We ran MACE-MPA-0 (machine-learned potential) on Sr<sub>2</sub>HfZr<sub>2</sub>O<sub>8</sub> (C2/m) and found that its polycrystalline transverse sound velocity is 2.640 km/s and its Θ<sub>D</sub> (elastic) is 351.7 K.